## NaNdO₈S₂ in #2
r²SCAN results
elastic constant C45: 6.1 GPa
elastic constant C46: -0.6 GPa
elastic constant C56: 3.4 GPa

## C₁₂H₈N₄O₁₄Pr₂ in #15
r2SCAN+rVV10 results
elastic constant C11: 35.5 GPa
elastic constant C12: 17.8 GPa
elastic constant C13: 14.6 GPa
elastic constant C22: 79.6 GPa
elastic constant C23: 13.7 GPa
elastic constant C33: 72.2 GPa

## CoGa₄Sm in #63
r²SCAN results
elastic constant C44: 47.4 GPa
elastic constant C55: 72.0 GPa
elastic constant C66: 54.7 GPa

## Al₁₃Co₄ in #12
r²SCAN results
elastic constant C11: 238 GPa
elastic constant C12: 74.0 GPa
elastic constant C13: 71.0 GPa
elastic constant C22: 245 GPa
elastic constant C23: 114 GPa
elastic constant C33: 185 GPa

## Fe₂(C₂O₄)(HPO₄)₂·4H₂O in #14
r2SCAN+U+rVV10 results
elastic constant C46: 12.9 GPa

## La₂MgNi₂ in #127
r²SCAN results
elastic constant C11: 71.9 GPa
elastic constant C12: 49.0 GPa
elastic constant C13: 46.3 GPa
elastic constant C33: 85.3 GPa
elastic constant C44: 27.5 GPa
elastic constant C66: 28.0 GPa

## LaTaON2 in Pmc21
r²SCAN results
elastic constant C44: 69.7 GPa
elastic constant C55: 123 GPa
elastic constant C66: 130 GPa

## CaLa3Y3 in P-1
r²SCAN results
elastic constant C24: -2.4 GPa
elastic constant C25: 0.1 GPa
elastic constant C26: -0.8 GPa
elastic constant C34: -1.5 GPa
elastic constant C35: -0.9 GPa
elastic constant C36: 1.2 GPa

## Ba₂CeNbO₆ (barium cerium niobate) in #12
r2SCAN+U results
elastic constant C44: 28.9 GPa
elastic constant C55: 67.2 GPa
elastic constant C66: 30.4 GPa
elastic constant C15: 7.7 GPa
elastic constant C25: -15.7 GPa
elastic constant C35: -12.9 GPa

## Ga₃In₈Sr₃ in #71
r²SCAN results
elastic constant C11: 63.6 GPa
elastic constant C12: 39.7 GPa
elastic constant C13: 30.4 GPa
elastic constant C22: 59.1 GPa
elastic constant C23: 26.0 GPa
elastic constant C33: 65.4 GPa

## Ti2RhIn in P4/mmm
r²SCAN results
elastic constant C11: 265 GPa
elastic constant C12: 66.4 GPa
elastic constant C13: 77.6 GPa
elastic constant C33: 212 GPa
elastic constant C44: 69.4 GPa
elastic constant C66: 47.8 GPa

## AlBCaO₄ in #37
r²SCAN results
elastic constant C11: 119 GPa
elastic constant C12: 84.9 GPa
elastic constant C13: 62.5 GPa
elastic constant C22: 130 GPa
elastic constant C23: 56.5 GPa
elastic constant C33: 196 GPa